Calculated properties

## MnCr2Se4 (P-1), -2% biaxial strain in the (001) plane
hybrid DFT (HSE06) results
magnetization M: 0.00 μB/atom

## ZrV2S2Se4 (C2/m, #12)
rVV10 results
magnetization M: 0.23 μB/atom

## SrRuTeO6 (P312, #149)
optB88-vdW results
magnetization M: 0.22 μB/atom

## RbCrS2 (R3m, #160), (10-10)-plane biaxial strain: -1%
rVV10+U results
magnetization M: 0.75 μB/atom

## Ti3WAu2 (P4/mmm, #123)
TM results
remark: doubtful
magnetization M: 0.17 μB/atom

## FeRhCu4 (Amm2, #38)
HISS results
magnetization M: 0.65 μB/atom

## MnFePt4Ni4 (P2/m)
DFT (PBEsol) results
remark: not the ground state
magnetization M: 0.88 μB/atom

## Co3Si2 (R-3m, #166)
hybrid DFT (HSE06) results
magnetization M: 0.80 μB/atom

## Sc2MnAuC (P4/mmm, #123), under 4 GPa pressure
DFT (PBEsol) results
remark: not the ground state
magnetization M: 0.00 μB/atom

## Rh2Au3 (I4/mmm)
r2SCAN+rVV10 results
magnetization M: 0.39 μB/atom

## Mn2PtNi9 (P-3m1, #164)
SOGGA11 results
magnetization M: 1.05 μB/atom

## BaCrNiAs2 (I-4m2, #119), under 8 GPa pressure
DFT (PBEsol) results
magnetization M: 0.36 μB/atom

## TiIrCoAl (F-43m)
r2SCAN-L results
magnetization M: 0.25 μB/atom

## Rh2CuNi3 (Cmmm, #65)
DFT (PBEsol) results
magnetization M: 0.25 μB/atom

## Mn2CoSn3 (Cmmm, #65)
WC results
remark: doubtful: the result may owe much to the strain of another method's geometry
magnetization M: 0.95 μB/atom

## Co5Si (P2/m)
v2-sregTM results
magnetization M: 1.22 μB/atom

## L12 Mn3Ge, (001)-plane biaxial strain: -2%
HSEsol results
magnetization M: 3.12 μB/atom
experimental value: unstrained Mn3Ge (D0_22, I4/mmm): saturation moment per atom = 0.23 μB (298 K, composition Mn3.4Ge)

## Sr2MnWO6 (I4/m, #87)
PBE0-1/3 results
remark: not the ground state
magnetization M: 0.50 μB/atom

## L12 Fe3Ga (Pm-3m), +3% shear strain between [001] and [110]
vdW-DF-cx results
magnetization M: 1.71 μB/atom

## Pb2CrO4 (I4/mmm, #139), lattice parameters set to Ba2CrO4 values
DFT (LDA) results
magnetization M: 0.29 μB/atom

## MgZrCo4 (F-43m, #216)
PBEsol+SOC results
magnetization M: 0.60 μB/atom

## PrSF (P4/nmm)
WC results
magnetization M: 0.67 μB/atom

## Sc5FeSe6 (P-31m)
DFT (PBEsol) results
remark: not the ground state
magnetization M: 0.18 μB/atom

## ZrVO4 (Pc)
DFT (LDA) results
magnetization M: 0.17 μB/atom

## L12 PtNi3 (Pm-3m, #221), (110)-plane biaxial strain: +1%
hybrid DFT (HSE06) results
remark: doubtful: the cells may be in different spin or electronic states, so their differences needn't come from the stated change
magnetization M: 0.85 μB/atom
experimental value: unstrained PtNi3 (Cu3Au type (L1_2), ordered, Pm-3m): saturation moment per atom = 0.38 μB (annealed, ordered; extrapolated to 0 K)

## Mn3Fe2 (P4/mmm)
OFR2 results
remark: doubtful
magnetization M: 1.42 μB/atom

## CoAgGaSe2S (P1, #1)
DFT (PBEsol) results
remark: not the ground state
magnetization M: 0.38 μB/atom

## TiAlO3 (R-3, #148), (0001)-plane biaxial strain: +1%
hybrid DFT (HSE06) results
magnetization M: 0.20 μB/atom

## Zr2TiCo6Sn3 (Immm, #71)
r2SCAN+rVV10 results
magnetization M: 0.50 μB/atom

## Zr2VAl3 (R-3m, #166), +1.2% uniaxial deformation along [0001]
DFT (r2SCAN) results
magnetization M: 0.22 μB/atom

## spinel MgV2O4 (Fd-3m, #227), under uniaxial strain of +1.6% in the [001] direction, other dimensions fixed
rev-vdW-DF2+U results
remark: not the ground state
magnetization M: 0.57 μB/atom

## In2MnSnS4 (I-42m, #121)
DFT (PBEsol) results
magnetization M: 0.00 μB/atom